Calculated properties

1. monoclinic hafnium dioxide [P2<sub>1</sub>/c, No. 14], pair made of a Ca atom occupying a Hf lattice site and a Sr atom occupying a Hf lattice site: PBE0 pair binding energy for Ca<sub>Hf</sub><sup>2-</sup> + Sr<sub>Hf</sub><sup>2-</sup> → (Ca<sub>Hf</sub>-Sr<sub>Hf</sub>)<sup>4-</sup> (energy cost of separating the pair) -0.79 eV